Computed values

diamond cubic Si, Tc at an interstitial site (Tc_i), most stable configuration of each charge state
functional: HSE06
remark: a charge isn't stable at this strain
transition level above the valence band top at +2% biaxial strain in the (001) plane in the most favourable orientation (0/-1): 0.827 eV

C in Fd-3m, substitutional Ir impurity (IrC), most stable configuration of each charge state
functional: HSE06
remark: it may have changed its form
transition level above the valence band top at +2% biaxial strain in the (001) plane in the most favourable orientation (0/-1): 3.940 eV

zincblende Si0.5Ge0.5, vacancy-B pair (VSi–BSi), ordered phase of the alloy, minimum-energy defect configuration at each q
functional: HSE06
remark: the spin is unsure; it may have changed its form; not checked against measurements
transition level above the valence band top at +2% biaxial strain in the (001) plane in the most favourable orientation (0/-1): 0.261 eV

BN in F-43m, vacancy on the N sublattice (VN), most stable configuration of each charge state
functional: HSE06
remark: a charge isn't stable at this strain; not checked against measurements
transition level above the valence band top at +2% biaxial strain in the (001) plane in the most favourable orientation (+1/0): 4.350 eV